Computed values

CaSc<sub>2</sub>Pt<sub>3</sub> (space group P4/mmm, #123), -3% uniaxial strain along [001]
functional: r2SCAN
density of states within about 0.2 eV of the Fermi level: 0.526 states/eV per atom
energy relative to the unstrained cell: 6.013 meV/atom
uniaxial stress, positive in tension: -3.678 GPa